| Formula | Case | Theory | Remark | Result |
|---|---|---|---|---|
| beta-Si3N4 (0001) surface bearing 6.0 NH2 and 6.0 NH per nm² | etch step (*N)2(*NH)Si(NH2) + H2O(g) → (*N)2Si(NH2)(OH)···*NH2 (H2O adding across the Si-N back bond (to *NH)), 1.50 nm² cell | ωB97M-V//r2SCAN+rVV10 with a CCSD(T) cluster correction | r2SCAN+rVV10 missed its lab check on barriers | activation barrier relative to the adsorbed state 2.08 eV; transition-state energy vs. reactants at infinite separation 1.69 eV; energy barrier for the back reaction 0.62 eV |
| clean tungsten (110) surface | reaction Ru(chd)(CO)3 → Ru(chd)(CO)2* + CO* (Ru(chd)(CO)3 = tricarbonyl(1,3-cyclohexadiene)ruthenium), 1.13 nm² cell | rev-vdW-DF2//r2SCAN+rVV10 | r2SCAN+rVV10 missed its lab check on barriers | activation energy from the adsorbed state 0.42 eV; E_TS − E(separated reactants) -4.62 eV |
| anatase TiO2(101) without adsorbates | ligand transfer O* + Hhfac → O-H* + hfac*, which hands hfac to a top Ti atom (originally bonded to 5 O), 1.55 nm² cell | r2SCAN+rVV10 | not checked against measurements | activation barrier relative to the adsorbed state 0.04 eV; transition-state energy vs. reactants at infinite separation -1.08 eV; energy barrier for the back reaction 0.18 eV; overall barrier (largest rise from any state to a later one) 0.04 eV |
| a-Si:H with C_H = 10 at.% (simulation cell: H12Si108) | reaction Si-Si + HF → Si-F + H-Si of one molecule with one Si-Si bond, at one 2.45 Å bond picked for a low transition state, with the attacked Si bonded to 4 Si, and the leaving Si to 4 Si at angles of 102°, 114° and 118° to the bond | rev-vdW-DF2 on r2SCAN+rVV10 geometries | barely checked against measurements; a learned potential made the glass; other bonds change too; probably about 0.2 eV too low, to judge by coupled cluster on molecules; the highest of 4 saddles; a higher saddle may lie on the way | E_TS − E(lowest state of the molecule beside the bond) 0.70 eV |